r2SCAN+rVV10 gives ordered Na0.5Li0.5Br (I-42d, tetragonal) a cell volume per atom of 28.7 Å³ per atom.

r2SCAN+rVV10 gives TlAuSe (Imma, orthorhombic) a cell volume per atom of 27.3 Å³ per atom.